Simulation summary

Calculations on Sr3AsBr3 (Pm-3m) with SG4 yield an elastic constant C44 of 13.12 GPa, a Poisson's ratio (Hill average) of 0.242, a longitudinal speed of sound in a polycrystal of 3.792 km/s, a transverse speed of sound in a polycrystal of 2.213 km/s and an elastic Debye temperature of 225.6 K. With PBEsol, we obtain for tetragonal Zr8Co2NiPt (P422) a lowest optical phonon at the zone centre (negative if imaginary) of 77.22 cm⁻¹. With HSE06, we obtain for hexagonal BaCuGe (P6_3/mmc) a density of states within about 0.2 eV of the Fermi level of 0.563 states/eV per atom. Calculations on trigonal Ba3Au2Zn2As4 (P-3m1) ([1-100] axis strained uniaxially by +1.5%) with BEEF-vdW yield a volume of 27.6 Å³ per atom. Calculations on tetragonal Ga3Al2P5 (I-4m2) with DSH yield a theoretical smallest direct gap of 2.517 eV. With AM05, we obtain for orthorhombic KHg2InSe4 (I222) a volume of 31.8 Å³ per atom. With HSE06, we obtain for Mg4NiRh (Cmmm) (-1% biaxial strain in the (010) plane) a density of states within about 0.2 eV of the Fermi level of 0.236 states/eV per atom, an energy relative to the unstrained cell of 1.261 meV/atom and a mean in-plane stress, positive in tension of -1.293 GPa. Calculations on tetragonal NaZn2GaO4 (I-42m) (+1% (110) biaxial strain) with PBEsol yield a volume of 12.4 Å³ per atom.